gaseous CrO2Et2, name: diethyldioxochromium | ωB97M-V without VV10//ωB97X-D3(BJ) (remark: not checked against measurements) | mean static electronic polarizability: 14.4 Å³